{"compound": "Si5C3", "space_group": "#115", "method": "WC", "remark": "doubtful", "mean density of states in a window of roughly ±0.2 eV centred on E_F [states/eV per atom]": 0.241}
{"compound": "Mn5Co", "space_group": "#65", "method": "WC", "remark": "doubtful: the run may have ended in a false, metastable or unconverged electronic or spin state", "mean density of states in a window of roughly ±0.2 eV centred on E_F [states/eV per atom]": 1.483, "largest atomic spin magnetic moment [μB]": 0.007}
{"compound": "LaPt2Zn2", "space_group": "P4/mmm", "method": "optB88-vdW+U", "mean density of states in a window of roughly ±0.2 eV centred on E_F [states/eV per atom]": 0.496}
{"compound": "NbW2Pt2Al4", "space_group": "#21", "system": "under 8 GPa", "method": "DFT-LDA", "remark": "doubtful: the average over energy may be far from the value at the Fermi level itself, and can even change the other way", "mean density of states in a window of roughly ±0.2 eV centred on E_F [states/eV per atom]": 0.690}
{"compound": "W2CoPt", "space_group": "Pmmm", "method": "DFT (PBEsol)", "mean density of states in a window of roughly ±0.2 eV centred on E_F [states/eV per atom]": 0.751, "avg. Fermi velocity v_F [10⁵ m/s]": 3.220, "DOS spin polarization near E_F [%]": 17.29, "shear modulus (VRH average) [GPa]": 133.0, "Hill-averaged Young's modulus [GPa]": 349.4, "largest atomic spin magnetic moment [μB]": 0.278}
{"compound": "Sn2ZrS3Te3", "space_group": "#156", "system": "+1.6% uniaxial strain parallel to [11-20]", "method": "r²SCAN+rVV10", "mean density of states in a window of roughly ±0.2 eV centred on E_F [states/eV per atom]": 0.194, "E(ε) − E(0) [meV atom⁻¹]": 1.624, "longitudinal stress in uniaxial tension (+) or compression (−) [GPa]": 1.171}
{"compound": "Pb4SiGe3", "space_group": "#160", "method": "r2SCAN meta-GGA", "mean density of states in a window of roughly ±0.2 eV centred on E_F [states/eV per atom]": 0.362}
{"compound": "BaIrGa2", "space_group": "P63/mmc", "method": "LAK", "mean density of states in a window of roughly ±0.2 eV centred on E_F [states/eV per atom]": 0.693}
{"compound": "MoSn4C5", "space_group": "#156", "method": "BEEF-vdW", "mean density of states in a window of roughly ±0.2 eV centred on E_F [states/eV per atom]": 0.319}
{"compound": "Sc4GeSe3", "space_group": "#65", "method": "HSE06 hybrid DFT", "mean density of states in a window of roughly ±0.2 eV centred on E_F [states/eV per atom]": 0.302, "shear modulus (VRH average) [GPa]": 54.65, "Hill-averaged Young's modulus [GPa]": 134.9, "Poisson's ratio (Voigt–Reuss–Hill average)": 0.234, "v_L (polycrystal) [km/s]": 5.632, "transverse sound velocity v_t of the polycrystalline aggregate [km/s]": 3.318}
{"compound": "Pb3HgTe4", "space_group": "#123", "system": "under 4 GPa", "method": "HSE06 hybrid DFT", "remark": "doubtful: the average over energy may be far from the value at the Fermi level itself, and can even change the other way", "mean density of states in a window of roughly ±0.2 eV centred on E_F [states/eV per atom]": 0.208}
{"compound": "Ru3GaC", "space_group": "#221", "system": "with the lattice vectors of Co3GaC", "method": "SOGGA", "mean density of states in a window of roughly ±0.2 eV centred on E_F [states/eV per atom]": 0.738, "shear modulus (VRH average) [GPa]": 290.1, "Hill-averaged Young's modulus [GPa]": 767.7, "elastic stiffness constant C11 [GPa]": 1314, "elastic stiffness constant C12 [GPa]": 429.2, "elastic stiffness constant C44 [GPa]": 217.2}
{"compound": "infinite-layer SrCuO2", "space_group": "P4/mmm", "system": "-1.5% uniaxial strain along [001]", "method": "HISS", "mean density of states in a window of roughly ±0.2 eV centred on E_F [states/eV per atom]": 0.135, "E(ε) − E(0) [meV atom⁻¹]": 1.640, "longitudinal stress in uniaxial tension (+) or compression (−) [GPa]": -2.756}
{"compound": "Au2NiSn", "space_group": "#123", "method": "WC", "mean density of states in a window of roughly ±0.2 eV centred on E_F [states/eV per atom]": 0.647, "avg. Fermi velocity v_F [10⁵ m/s]": 5.094}
{"compound": "TaCo5Al4", "space_group": "#123", "system": "under 12 GPa", "method": "DFT (PBEsol)", "mean density of states in a window of roughly ±0.2 eV centred on E_F [states/eV per atom]": 0.369}
{"compound": "PbSnHgTe3", "space_group": "#44", "method": "DFT (PBEsol)", "mean density of states in a window of roughly ±0.2 eV centred on E_F [states/eV per atom]": 0.348}
{"compound": "MoCuAl2", "space_group": "#123", "method": "rSCAN", "mean density of states in a window of roughly ±0.2 eV centred on E_F [states/eV per atom]": 0.648, "avg. Fermi velocity v_F [10⁵ m/s]": 3.222}
{"compound": "ZrAgZn", "space_group": "P-62m", "system": "+3.6% shear strain between [0001] and [1-100]", "method": "BEEF-vdW", "mean density of states in a window of roughly ±0.2 eV centred on E_F [states/eV per atom]": 0.851, "E(ε) − E(0) [meV atom⁻¹]": 2.618, "shear stress τ [GPa]": 1.308}
{"compound": "Ti3Rh2Cu2Al", "space_group": "#25", "system": "(001) biaxial strain, ε_∥ = +2.4%, ε_⊥ = 0", "method": "DFT-LDA", "mean density of states in a window of roughly ±0.2 eV centred on E_F [states/eV per atom]": 0.955}
{"compound": "FePdTi2", "space_group": "#123", "method": "DFT (PBEsol)", "mean density of states in a window of roughly ±0.2 eV centred on E_F [states/eV per atom]": 1.046, "avg. Fermi velocity v_F [10⁵ m/s]": 3.554, "DOS spin polarization near E_F [%]": 11.02, "largest atomic spin magnetic moment [μB]": 0.980}
{"compound": "PbCuPt2O6", "space_group": "#65", "method": "DFT (PBEsol)", "remark": "doubtful: the average over energy may be far from the value at the Fermi level itself, and can even change the other way", "mean density of states in a window of roughly ±0.2 eV centred on E_F [states/eV per atom]": 0.511}
{"compound": "BaCaN4", "space_group": "C2", "method": "HSE06 hybrid DFT", "mean density of states in a window of roughly ±0.2 eV centred on E_F [states/eV per atom]": 0.325}
{"compound": "WIr5Pd2", "space_group": "#69", "method": "r2SCAN meta-GGA", "mean density of states in a window of roughly ±0.2 eV centred on E_F [states/eV per atom]": 0.831}
{"compound": "Pd5Au", "space_group": "#123", "method": "DFT (PBEsol)", "mean density of states in a window of roughly ±0.2 eV centred on E_F [states/eV per atom]": 1.781}
{"compound": "La4Co2Cu", "space_group": "#166", "method": "r2SCAN meta-GGA", "mean density of states in a window of roughly ±0.2 eV centred on E_F [states/eV per atom]": 0.682}
{"compound": "Co3Ir2Si5", "space_group": "#123", "method": "mBEEF", "mean density of states in a window of roughly ±0.2 eV centred on E_F [states/eV per atom]": 0.293, "DOS spin polarization near E_F [%]": -7.72, "largest atomic spin magnetic moment [μB]": 0.884}
{"compound": "Pd3Fe2Co", "space_group": "Cm", "method": "DFT (PBEsol)", "mean density of states in a window of roughly ±0.2 eV centred on E_F [states/eV per atom]": 0.811, "DOS spin polarization near E_F [%]": -61.89, "largest atomic spin magnetic moment [μB]": 2.851}
{"compound": "CoCuAl2", "space_group": "#123", "system": "with the lattice vectors of RuCuAl2", "method": "DFT-LDA", "mean density of states in a window of roughly ±0.2 eV centred on E_F [states/eV per atom]": 0.491, "avg. Fermi velocity v_F [10⁵ m/s]": 4.801, "DOS spin polarization near E_F [%]": -18.31, "largest atomic spin magnetic moment [μB]": 0.447}
{"compound": "Ti2Co3Ag2", "space_group": "#160", "method": "vdW-DF-cx", "mean density of states in a window of roughly ±0.2 eV centred on E_F [states/eV per atom]": 1.207, "DOS spin polarization near E_F [%]": -25.45, "largest atomic spin magnetic moment [μB]": 1.813}
{"compound": "NaCl-type HgS", "method": "r2SCAN meta-GGA", "mean density of states in a window of roughly ±0.2 eV centred on E_F [states/eV per atom]": 0.446, "avg. Fermi velocity v_F [10⁵ m/s]": 5.134, "ΔE relative to R3m [meV atom⁻¹]": 149.8}
{"compound": "Ta4B3P", "space_group": "R-3m", "method": "optPBE-vdW", "mean density of states in a window of roughly ±0.2 eV centred on E_F [states/eV per atom]": 0.238}
{"compound": "ZrWGe2Si2", "space_group": "#12", "system": "under 2.5 GPa", "method": "r2SCAN meta-GGA", "mean density of states in a window of roughly ±0.2 eV centred on E_F [states/eV per atom]": 0.292}